DFT results

Q: What does r2SCAN give for the Ti-Pt-In compound Ti4PtIn (C2/m, no. 12)?
A: The absorptive part of the interband relative permittivity at 3 eV is 15 and the absorptive part of the interband relative permittivity at 5 eV is 9.2.

Q: What does r2SCAN give for NaIrIn5 (P4/mmm)?
A: The absorptive part of the interband relative permittivity at 0.5 eV is 48, the absorptive part of the interband relative permittivity at 0.75 eV is 32, the absorptive part of the interband relative permittivity at 1 eV is 42, the absorptive part of the interband relative permittivity at 1.25 eV is 37, the absorptive part of the interband relative permittivity at 1.5 eV is 33 and the absorptive part of the interband relative permittivity at 2 eV is 24.

Q: What does r2SCAN give for Sr2CuAu4Ge3 (P-4m2)?
A: The absorptive part of the interband relative permittivity at 0.5 eV is 65, the absorptive part of the interband relative permittivity at 0.75 eV is 31, the absorptive part of the interband relative permittivity at 1 eV is 19, the absorptive part of the interband relative permittivity at 1.25 eV is 16, the absorptive part of the interband relative permittivity at 1.5 eV is 15 and the absorptive part of the interband relative permittivity at 2 eV is 17.

Task: estimate the r2SCAN result for NbNi4Al (C2/m).
Answer: absorptive part of the interband relative permittivity at 3 eV 28 and absorptive part of the interband relative permittivity at 5 eV 8.3